Calculated properties

Within RPBE, the Σ17(223)[1-10] symmetric tilt grain boundary of fcc gold (remark: the same calculation in r2SCAN missed its lab check) is found to have a grain boundary energy of 0.231 J/m^2.
Within RPBE, the Σ53 (6-41)[11-2] symmetric tilt grain boundary in CsCl-type IrAl (remark: not checked against measurements) is found to have a grain boundary energy of 1.375 J/m^2.
Within RPA, the (001) TB in β-Ga2O3 (remark: not checked against measurements; a coarse k-mesh) is found to have a grain boundary energy of 0.970 J/m^2.
the Σ9 (7 7 10)/(-1 -1 14)[1-10] asymmetric tilt grain boundary in bcc Ta was studied in RPBE (remark: the same calculation in r2SCAN missed its lab check; may depend on the cell's size), where its grain boundary energy equals 1.318 J/m^2.
the asymmetric 35.4° grain boundary (1 -4 1)/(-11 -4 5) (Σ27) in fcc Cu was studied in r²SCAN (remark: not checked against measurements), where its grain boundary energy equals 1.03 J/m^2.
the asymmetric 45.0° grain boundary (4 -4 1)/(-1 -14 10) (Σ99) in fcc Rh was studied in RPBE (remark: not checked against measurements), where its grain boundary energy equals 1.5 J/m^2.
the Σ7 (111) twist grain boundary in fcc Ag was studied in RPBE (remark: the same calculation in r2SCAN missed its lab check; sensitive to the k-points), where its grain boundary energy equals 0.172 J/m^2.
the Σ29 (730)[001] symmetric tilt grain boundary in diamond-cubic Si was studied in r²SCAN (remark: not checked against measurements), where its grain boundary energy equals 0.561 J/m^2 and its BFV (boundary free volume per unit area) equals 0.08 angstrom.
the (0001) twin boundary in WC-type MoP was studied in GGA-PBEsol (remark: not checked against measurements; sensitive to the k-points), where its grain boundary energy equals 0.164 J/m^2.
Within GGA-PBEsol, the Σ5 (310)[001] symmetric tilt grain boundary in diamond-cubic Ge (remark: not checked against measurements) is found to have a grain boundary energy of 0.260 J/m^2.
the asymmetric 52.2° grain boundary (5 -11 3)/(-5 -9 7) (Σ31) in bcc Mo was studied in RPBE (remark: not checked against measurements), where its grain boundary energy equals 1.82 J/m^2.
the asymmetric 30.0° tilt grain boundary about [0001], (1 -2 1 0)/(1 -1 0 0) in hcp Ru was studied in GGA-PBEsol (remark: not checked against measurements), where its grain boundary energy equals 2.17 J/m^2.
the asymmetric 81° grain boundary (-5 -3 -2)/(1 -3 6) in MnP-type RhSi was studied in GGA-PBEsol (remark: not checked against measurements), where its grain boundary energy equals 1.29 J/m^2.
Within r²SCAN, the Σ3 (771)/(113)[1-10] asymmetric tilt grain boundary in fcc Ir (remark: this method missed its lab check) is found to have a grain boundary energy of 1.016 J/m^2 and an area-normalized excess volume of 0.19 angstrom.
the (11-20) twin boundary of WC-structured TaN was studied in GGA-PBEsol (remark: not checked against measurements), where its grain boundary energy equals 0.917 J/m^2.
the Σ27 (552)[1-10] symmetric tilt grain boundary in CsCl-type RhAl was studied in GGA-PBEsol (remark: not checked against measurements), where its grain boundary energy equals 1.656 J/m^2.